HSE06 gives AuPdSn in P4/nmm an E_form of -0.39 eV/atom. LDA gives Zr3SSe3Te2 in P3m1 an E_form of -1.25 eV/atom. PET-OMat-S (machine-learned potential) predicts that Cu2HgSnSe2Te2 in Fmm2 has an E_form of -0.20 eV/atom. r2SCAN predicts that MoB2 in P6_3/mmc has an E_form of -0.45 eV/atom. Measurements on MoB2 (phase not stated) find a formation enthalpy of -23 kcal/mol, or -0.332 eV/atom (298 K).